When the Ca2 La1 Zn3(101) surface (space group P4/mmm) (10.3 Å thick film) is calculated with r²SCAN+SOC, the DOS near E_F (about ±0.2 eV) is 0.850 states/eV per atom.

We ran PBEsol on a neutral Pb interstitial in PbGe3 (space group P-4m2) (32-atom cell, Ge-rich) (remark: doubtful: the cells may differ in a second way, such as a distortion that only some of them made, so their differences needn't come from the stated change) and found that its formation energy is 0.8 eV.